tetragonal Hf₂ZrSiO₈ in P4̄m2 was studied in PBEsol, where its volume equals 10.4 Å³/atom.
Within PET-OMat-S (machine-learned potential), tetragonal PdCuIn₄ in I422 is found to have a lowest optical phonon at the zone centre (negative if imaginary) of 62.80 cm⁻¹.
CuCo2Ni in R-3m was studied in PET-OMat-S (machine-learned potential), where its lowest optical phonon at the zone centre (negative if imaginary) equals 94.54 cm⁻¹.
Within r2SCAN, monoclinic Al₃PAs₂ in Cm (remark: doubtful: it includes the strain energy of another functional's geometry) is found to have a formation energy of -0.67 eV/atom.
Within PBE, orthorhombic ZrFe₆Si₆ in Cmmm (+2.25% uniaxial strain along [1-100]) (remark: doubtful) is found to have a density of states within about 0.4 eV of the Fermi level of 0.828 states/eV per atom, a largest spin moment on one atom of 1.417 μB, an energy relative to the unstrained cell of 5.290 meV/atom and a uniaxial stress, positive in tension of 5.841 GPa.
TaWMo2Se8 in Pmm2 (+1% biaxial strain in the (010) plane) was studied in PBE+D3(BJ), where its volume equals 20.4 Å³/atom.
Within PET-OMat-S (machine-learned potential), MgSnN2 in P3m1 is found to have an elastic constant C44 of 49.82 GPa, a Poisson's ratio (Hill average) of 0.274, a longitudinal speed of sound in a polycrystal of 6.221 km/s, a transverse speed of sound in a polycrystal of 3.472 km/s and an elastic Debye temperature of 472.4 K.
KNaZn2F6 in Fm-3m (+1.5% uniaxial strain along [001]) was studied in PBE (remark: doubtful), where its hole mass (harmonic mean over directions) equals 1.133 m_e.
Within LDA, monoclinic Al₅InN₄As₂ in Cm is found to have a volume of 14.3 Å³/atom.
Within r2SCAN, YScInN3 in I4mm (+2% biaxial strain in the (100) plane, other dimensions held) is found to have a mean distance to the nearest neighbour of 2.285 Å, a shortest distance from N to its first shell of neighbours of 2.243 Å and a longest distance from N to its first shell of neighbours of 2.645 Å.
cubic ScPb₂BiS₆ in Fm3̄m was studied in PBE, where its density of states within about 0.2 eV of the Fermi level equals 0.613 states/eV per atom.
Within PBE+D3(BJ), hexagonal TiMoS₄ in P6̄m2 (+0.75% shear strain between [11-20] and [1-100]) is found to have an energy relative to the unstrained cell of 0.189 meV/atom and a shear stress of 0.479 GPa.
orthorhombic TaNbW₂Se₈ in Pmm2 (-1.6% biaxial strain in the (010) plane) was studied in GFN1-xTB (tight binding), where its density of states within about 0.4 eV of the Fermi level equals 0.497 states/eV per atom, its energy relative to the unstrained cell equals 5.216 meV/atom and its mean in-plane stress, positive in tension equals -2.719 GPa.
Within PBE, Ga2AlB3As6 in P3m1 (remark: doubtful: it includes the strain energy of another functional's geometry) is found to have a formation energy of 0.19 eV/atom.
orthorhombic Fe₂CoPt in Amm2 (+3% uniaxial strain along [001]) was studied in PBE, where its volume equals 12.9 Å³/atom.
Within PBE+D3, orthorhombic CdSb in Pbca (+0.75% biaxial strain in the (001) plane) is found to have an energy relative to the unstrained cell of 0.739 meV/atom and a mean in-plane stress, positive in tension of 0.504 GPa.